{"formula": "IrY2Si", "sg": "Amm2", "case": "+2% uniaxial strain along [001]", "xc": "r²SCAN+SOC", "DOS within ~0.2 eV of E_F [states/eV per atom]": 0.601, "mean Fermi velocity ⟨v_F⟩ [10⁵ m/s]": 3.139, "strain energy [meV atom⁻¹]": 2.025, "uniaxial stress (+ tensile, − compressive) [GPa]": 1.434}
{"formula": "Rh3PtSr2", "sg": "R-3m", "xc": "GGA-PBEsol", "DOS within ~0.2 eV of E_F [states/eV per atom]": 0.902, "G_Hill [GPa]": 55.46, "Young's modulus (Voigt–Reuss–Hill average) [GPa]": 145.6, "elastic constant C11 [GPa]": 200.0, "elastic constant C12 [GPa]": 103.1, "elastic constant C13 [GPa]": 83.75}
{"formula": "HfSc2S4", "sg": "Cmmm", "xc": "HSE", "DOS within ~0.2 eV of E_F [states/eV per atom]": 0.317, "G_Hill [GPa]": 55.72, "Young's modulus (Voigt–Reuss–Hill average) [GPa]": 135.8, "ν_H": 0.218, "longitudinal acoustic velocity (polycrystalline average) [km/s]": 5.662, "polycrystalline shear wave velocity [km/s]": 3.398}
{"formula": "Ga2AsTe", "sg": "R-3m", "xc": "optB88-vdW", "DOS within ~0.2 eV of E_F [states/eV per atom]": 0.344, "mean Fermi velocity ⟨v_F⟩ [10⁵ m/s]": 9.054}
{"formula": "ZnTiSc2", "sg": "P4/mmm", "xc": "r²SCAN+rVV10", "DOS within ~0.2 eV of E_F [states/eV per atom]": 0.876, "mean Fermi velocity ⟨v_F⟩ [10⁵ m/s]": 2.355}
{"formula": "Al3Cu2Ir", "sg": "P-3m1", "xc": "mBEEF", "DOS within ~0.2 eV of E_F [states/eV per atom]": 0.252}
{"formula": "Al3CoLa3Si2", "sg": "P-62m", "xc": "HSE", "DOS within ~0.2 eV of E_F [states/eV per atom]": 0.212}
{"formula": "CaMg2Ni2", "sg": "I4/mmm", "xc": "vdW-DF2", "DOS within ~0.2 eV of E_F [states/eV per atom]": 0.487}
{"formula": "AlPdZr", "sg": "P6_3/mmc", "xc": "WC", "DOS within ~0.2 eV of E_F [states/eV per atom]": 0.483}
{"formula": "ZnSrSi", "sg": "I4_1md", "xc": "GGA-PBEsol", "DOS within ~0.2 eV of E_F [states/eV per atom]": 0.540, "G_Hill [GPa]": 36.34, "Young's modulus (Voigt–Reuss–Hill average) [GPa]": 89.79, "elastic constant C11 [GPa]": 86.61, "elastic constant C12 [GPa]": 42.50, "elastic constant C13 [GPa]": 29.48}
{"formula": "WGe", "sg": "P2_13", "case": "-1.5% uniaxial strain along [111]", "xc": "GGA-PBEsol", "DOS within ~0.2 eV of E_F [states/eV per atom]": 0.612, "strain energy [meV atom⁻¹]": 3.529, "uniaxial stress (+ tensile, − compressive) [GPa]": -4.958}
{"formula": "In2Ag2Sb", "sg": "P-3m1", "xc": "LDA", "DOS within ~0.2 eV of E_F [states/eV per atom]": 0.462}